First-principles data

crystal & case & functional & remark & result \\
\hline
α-cristobalite SiO2(101) with a single-silanol density of 4.9 nm⁻² & band of the O-H stretch of weakly hydrogen-bonded OH bonded to Si (the lower in wavenumber of 2 such; one mode per cell) at the reacting site before the step O-HfBr3* + NH3 → O-HfBr2(NH2)* + HBr (earlier: HfBr4 binds at O-H and loses Br as HBr), lateral cell size 1.6 nm² & HSE06-D3(BJ) & not checked against measurements & IR band intensity per simulation cell (electric field along the surface normal) 130 km/mol \\
O vacancy near the SiO2/4H-SiC interface on the polar basal-plane faces & 3.1 Å into the amorphous SiO2 from interface 1, the Si face, (0001), of 4H-SiC against SiO2, total charge 0, reaction: Si-Si + HF → Si-F + H-Si & RPBE & one path at one site in one model; not checked against measurements & forward activation energy 0.53 eV; reverse energy barrier 2.28 eV; reaction energy ΔEr (EFS − EIS) -1.75 eV \\
the transition state of the gas-phase protolysis WO(OH)Cl3 + H2O → WO(OH)2Cl2 + HCl & singlet path & ωB97X-D3(BJ) & - & r(H–Cl) for the bond being formed 1.46 Å; MBO(H···Cl) for the bond being formed 0.64 \\
decomposition of TiCl4* to TiCl3* + Cl* over aluminum-terminated Al3Ti(110) with preadsorbed titanium (17.9 atoms/nm²) & simulation cell of 1.4 nm² in the surface plane & harmonic transition-state theory on r2SCAN+rVV10//rev-vdW-DF2 & the same calculation in rev-vdW-DF2 missed its lab check on clean surfaces' barriers; the surface itself rearranges; the program warned about an electronic state; it may split as it lands; may be too fast, as any rise to the separated fragments isn't counted & 200 °C forward rate constant, log10(k/s⁻¹) 12.0; 300 °C forward rate constant, log10(k/s⁻¹) 12.1; 400 °C forward rate constant, log10(k/s⁻¹) 12.1 \\